HISS run on PtAu3 (space group P-6m2), (11-20) facet, 7.0 Å thick film (remark: doubtful) finished: density of states within about 0.2 eV of the Fermi level = 0.303 states/eV per atom
hybrid DFT (HSE06) run on ordered In0.375Ga0.375Al0.25P (space group P222), substitutional B impurity at the Al site, substitution level 1/4 finished: substitution energy = 2.1 eV
hybrid DFT (HSE06) run on CsTiTe2 (space group C2/c) finished: calculated band gap = 1.9 eV
DFT (r2SCAN) run on NiCu2Si (space group I-4m2), neutral Ni vacancy, supercell size: 32 atoms finished: mean outward shift of the defect site's first shell of neighbours = -0.023 Å, largest shift of a host atom = 0.112 Å